We ran LDA on polar orthorhombic (Pca21) HfO2 with Cr on 12.5% of the cation sites and compensating vacancies on 3.12% of the O sites (0 GPa, Hf28Cr4O62 quasirandom supercell, single configuration) (remark: not checked against measurements) and found that its mean optical permittivity is 5.45.

We ran HSE06 ΔSCF on an O atom (bonded to 2 Zr at 2.03 to 2.10 Å and 1 Hf at 2.15 Å; 5.8 Å into the orthorhombic Hf0.5Zr0.5O2 from the interface) in a stack of (100)-oriented orthorhombic Hf0.5Zr0.5O2 on amorphous SiO2 (remark: atoms' shifts narrowly missed their lab check; one small model of the interface; the alloy is an ordered stand-in) and found that its core-level O 1s binding-energy shift (relative to the mean line inside the orthorhombic Hf0.5Zr0.5O2) is -0.11 eV.

When a freestanding (-101)-oriented monoclinic Hf0.5Zr0.5O2 (P21/c) thin film with a thickness of 8 cation layers (layer-by-layer Hf/Zr alternation, 1 O-to-NH substitution(s) per surface in a 35 Å² cell) is calculated with r2SCAN+rVV10 (remark: not checked against measurements), the surface energy (mean of both faces, relative to the crystal and free NH3 and H2O at 0 K) is 2.20 J/m², the energy relative to the bulk monoclinic (P21/c) phase and free NH3 and H2O at 0 K is 602.4 meV per cation and the energy change from the bare film (per O replaced by NH, taking up NH3 and giving off H2O, negative if favorable) is 1.045 eV.

We ran r2SCAN on crystalline SiGe (F-43m) containing 6.25 In_Si impurities per hundred Si sites (1.5×10²¹ cm⁻³) (ordered alloy host at its undoped r2SCAN lattice constants, with a periodic neutral impurity array) (remark: the same calculation in HSE06 missed its lab check) and found that its change from spin-orbit coupling in the optical effective mass (undoped host with as many holes in rigid bands) is 5 %.

When the recoil ejection of GeH2 from the surface of slab of Si0.5Ge0.5(100)-(2×1) with each dimer atom capped by a single H and HCl subsequently added at an areal density of 2.4 nm⁻² (center-of-mass impulse on GeH2 along the outward normal, with its Ge atom 3.11 Å below the highest atom and 2 Ge-Ge bonds to the substrate, cell area 1.22 nm², T = 0 K) is calculated with HSE06 on r2SCAN geometries (remark: not checked against measurements), the frozen-atom removal energy (to take neutral GeH2 far away with every atom frozen) is 4.22 eV.

When the gas-phase dissociation Te(vinyl)Cl → TeCl + C2H3 is calculated with CCSD(T)//ωB97X-D3(BJ) (remark: not checked against measurements), the bond dissociation energy at 0 K is 2.60 eV.

When a surface Al atom (bonded to 6 Ni and 2 Al, and to N of the adsorbate; 0.2 Å above the adsorbate-free surface's top heavy atom; one of 2 alike) beside reacted SiH(NMe2)3 (split into C6H18N3Si (on Al and Ni) and H (on Ni)) on bare NiAl(110) surface (at a coverage of 1.08/nm²) is calculated with PBEsol ΔSCF on r2SCAN+rVV10 geometries (remark: its lab check passed, but had no case like this; other products may be lower), the core-level Al 2p3/2 binding-energy shift (relative to the substrate's own line) is 0.42 eV.

When the reaction OH(surface) + HCl(g) → Cl(surface) + H2O(g) on 4H-SiC(0001) with 1 ML of OH atop Si, after OH-to-Cl exchange at 3.1 sites per nm² (cell area 0.98 nm²) is calculated with RPA@PBEsol//r2SCAN+rVV10 (remark: r2SCAN+rVV10 missed its lab check on metals; on the hexagonally stacked one of this polytype's two terraces; the starting surface has a lower form), the mean reaction energy (from zero up to this coverage) is 0.39 eV.

We ran B2GP-PLYP-D3(BJ)//ωB97X-D3(BJ) on the gas-phase ion-pair formation e⁻ + GeH3Br → GeH2Br⁺ + H⁻ + e⁻ (remark: not checked against measurements) and found that its thermochemical threshold energy at 0 K is 10.72 eV.

We ran r2SCAN on a pair made of an O-site vacancy and substitutional Ge on the Zr site in monoclinic ZrO2 (-2 charge state, on the oxygen site with 3 zirconium neighbors between 2.05 and 2.16 Å) (remark: the vacancy's electrons may be shared out unevenly) and found that its Bader charge of Zr (one atom 4.4 Å from the defect's centre) is 2.65 e and its Bader charge of O (one atom 5.1 Å from the defect's centre) is -1.30 e.

When gaseous NiCp(NO) (10 Pa in 100 Pa of N2) is calculated with unimolecular rate theory on ωB97M(2)//PBE0-D3(BJ) (remark: the same calculation in ωB97M-V missed its lab check on main-group rates), the log10 of an upper bound on the total one-step unimolecular decomposition rate in s⁻¹ (100 °C) is -27.9, the log10 of an upper bound on the total one-step unimolecular decomposition rate in s⁻¹ (200 °C) is -17.8, the log10 of an upper bound on the total one-step unimolecular decomposition rate in s⁻¹ (300 °C) is -11.3, the log10 of an upper bound on the total one-step unimolecular decomposition rate in s⁻¹ (400 °C) is -6.7 and the temperature at which an upper bound on the total one-step unimolecular decomposition rate reaches 0.01 s⁻¹ is 545 °C.

We ran r2SCAN on S at the Σ9 (111)/(-1-15) asymmetric [1-10] tilt boundary of an fcc Cu bicrystal (Cu substitutional site, 0.7 Å off the boundary plane, 1 solute/1.00 nm²) (remark: this method missed its lab check) and found that its segregation energy from a substitutional site in bulk Cu (negative if bound) is -0.39 eV.